At the AM05 level, KHCl₂ [R-3m, no. 166] shows a bulk modulus of 10 GPa.
At the PET-MAD-S 1.6 (machine-learned potential) level, CaHgGe [P4/nmm] shows a bulk modulus of 49 GPa.
According to PET-MAD-S 1.6 (machine-learned potential), HfPd₉Si₂ [P4/mmm, no. 123] has a bulk modulus of 172 GPa.
According to r2SCAN, KHfS₂ [R-3m, no. 166] has a bulk modulus of 65 GPa.
According to PET-OMat-S (machine-learned potential), Mg₄SSe₂Te [Ama2, no. 40] has a bulk modulus of 44 GPa.
According to MACE-MPA-0 (machine-learned potential), Ti3VCN [Amm2] has a bulk modulus of 206 GPa.
Experiment gives Ta (bcc, Im-3m) a bulk modulus of 200 GPa. At the PBEsol level, A15 tantalum metal shows a bulk modulus of 206 GPa.
At the CHGNet 0.3.0 (machine-learned potential) level, TlNiInF₆ [P312, no. 149] (on the lattice of TlNiGaF6) shows a bulk modulus of 34 GPa.
According to SevenNet-0 (machine-learned potential), Y₃CoScS₇ [P6₃, no. 173] has a bulk modulus of 58 GPa.
According to PBEsol, C15 ScCo₂ has a bulk modulus of 92 GPa.
At the MACE-MPA-0 (machine-learned potential) level, K₂HgSnS₄ [C2, no. 5] shows a bulk modulus of 19 GPa.
At the r2SCAN level, PdB [I4₁/amd, no. 141] (remark: doubtful: the cell is unstable against strain in DFT) shows a bulk modulus of 192 GPa.
At the PBEsol level, Bi₂CuAgO₄ [P-6m2, no. 187] shows a bulk modulus of 103 GPa.
At the r2SCAN level, CaMg2Ge2 [I4/mmm] shows a bulk modulus of 55 GPa.
According to r2SCAN, TiPtGa [P6₃/mmc, no. 194] has a bulk modulus of 179 GPa.
At the PET-OMat-S (machine-learned potential) level, GdCoGe₃ [Cmmm, no. 65] shows a bulk modulus of 88 GPa.
At the rVV10 level, Sr₄PdCuZn₂ [P-6m2, no. 187] shows a bulk modulus of 24 GPa.
At the PBEsol level, MgCoAl₄O₈ [F-43m, no. 216] shows a bulk modulus of 197 GPa.
At the PBEsol+D3(BJ) level, Ba₂BiBr [R-3m, no. 166] (remark: doubtful: it relaxed to a cell whose proportions differ from the given one's by over 8%) shows a bulk modulus of 25 GPa.
According to HSE06, NbVB₆ [Cm, no. 8] has a bulk modulus of 279 GPa.
According to PBEsol, Hf₃V₄N₇ [C2/m, no. 12] has a bulk modulus of 267 GPa.
According to PET-MAD-S 1.6 (machine-learned potential), Ag5Zn3 [P4/mmm] has a bulk modulus of 84 GPa.
According to r2SCAN, MoCo₃Si₂ [P4/mmm, no. 123] (on the lattice of MoRu3Si2) has a bulk modulus of 105 GPa.
According to SevenNet-l3i5 (machine-learned potential), Ba₂MgZnN [P4/mmm, no. 123] has a bulk modulus of 26 GPa.
According to PET-OMat-S (machine-learned potential), Co₂AgSb₄ [R-3m, no. 166] has a bulk modulus of 86 GPa.
According to SevenNet-l3i5 (machine-learned potential), ScBiSe3 [P-1] has a bulk modulus of 25 GPa.
At the PET-MAD-S 1.6 (machine-learned potential) level, TiIrRhAl [I-4m2] shows a bulk modulus of 200 GPa.
According to PET-OMat-S (machine-learned potential), Fe₂CoPt [I4/mmm, no. 139] has a bulk modulus of 131 GPa.
According to PET-OMat-S (machine-learned potential), NbMoRuCu [F-43m, no. 216] has a bulk modulus of 198 GPa.
According to PET-OMat-S (machine-learned potential), Rh2ZnCoBi8 [I4/mmm] has a bulk modulus of 67 GPa.
At the EAM (force field) level, FePt₄Pd₄ [I4/mmm, no. 139] shows a bulk modulus of 256 GPa.
According to PET-OMAD-S (machine-learned potential), Cu₂MgSnS₂Se₂ [C2, no. 5] has a bulk modulus of 63 GPa.